First-principles data

crystal; space group; case; functional; remark; result; lab value
CaLaGaSi; No. 38; neutral helium interstitial, cell size N_atoms = 28; HSE06; -; N(E) within ~0.4 eV of EF 0.346 states/eV per atom; -
Ga₄AlBN₄Bi₂; No. 8; -; PBEsol; -; formation energy -0.01 eV per atom; -
BaPd₃Ga₂; No. 191; silicon-for-gallium substitution, site fraction 1/12; vdW-DF2; -; N(E) within ~0.4 eV of EF 0.378 states/eV per atom; -
Rh₄PdGa₅; No. 123; (110) facet, film 8.4 angstroms in thickness; r2SCAN; -; workfunction 4.83 eV; -
Cr₃NAs; No. 140; -; HSE06; -; net magnetization 0.70 μB/atom; -
NaLiTe; No. 129; (100) facet, film 9.0 angstroms in thickness; HSE06; -; VBM depth below vacuum 4.99 eV; -
Ga₂V₂O₇; No. 12; (010) facet, film 12.8 angstroms in thickness; r2SCAN; -; highest spin magnetic moment among all atomic sites 0.832 μ_B; -
α-HgS; -; lead-for-mercury substitution, site fraction 1/12; HSE06; -; "calculated maximum bandgap in the neighbourhood of the Fermi energy 1.789 eV; calculated E_LUMO − E_HOMO 1.789 eV"; undoped HgS (P3121): band gap 2.0 eV (red form)
YFeF₆; No. 225; -; r²SCAN+rVV10; -; net magnetization 0.62 μB/atom; -
TiTaMn; No. 107; (110) facet, film 10.7 angstroms in thickness; BEEF-vdW; doubtful: it includes the strain energy of another functional's geometry; E_surf 2.42 J m⁻²; -
TbIr₂B₂; No. 70; -; r2SCAN; -; formation energy -0.84 eV per atom; -
MgPd6Zn5; Cmmm; neutral Zn vacancy (site 2 of 3), 36-atom cell, from the pure elements; PBEsol; -; E_f 1.86 eV; -